Calculated properties

WC gives BaMgGa3 [I-4m2] a density of states within about 0.4 eV of the Fermi energy of 0.352 states/eV per atom.
MACE-MPA-0 (machine-learned potential) predicts that the neutral point defect H(i) in FeCoNi4 [Pmm2] (relative to the pure elements, supercell of 36 atoms) has an E_form of 0.1 eV.
r2SCAN+SOC gives the point defect Pb(In) (next to 4 Ag and 6 Au) in Au3Ag2In3 [C2/m] (1/9 substitution) a density of states within about 0.4 eV of the Fermi energy of 0.295 states/eV per atom.
PET-MAD-S 1.6 (machine-learned potential) predicts that the (0 1 0) facet of AgAl3 [Pmmn] (4.0 Å thick film) has a specific surface energy of 1.1 J/m^2.
HSE predicts that the (11-20) facet of MgCd3SeTe3 [P3m1] (4.5 Å thick film) has an average distance from each atom to its closest neighbor of 2.683 Å, a slab thickness between the outermost nuclei of 2.901 Å and a shortest interatomic distance of 2.581 Å.
SevenNet-0 (machine-learned potential) predicts that the neutral point defect Va(In) (site 3 of 4) in Ba2In5Al3 [P-4m2] (relative to the pure elements, supercell of 30 atoms) has an E_form of 0.8 eV.
optB86b-vdW predicts that the point defect Ni(Cu) in Rh3CuAl4 [Pmmm] (1/4 substitution) (remark: doubtful: it includes the strain energy of another functional's geometry) has a ΔE_sub of -0.7 eV.
GGA-PBEsol gives the (0001) facet of Ag8Cu [P-31m] (13.9 Å thick film) a density of states within about 0.2 eV of the Fermi energy of 0.317 states/eV per atom.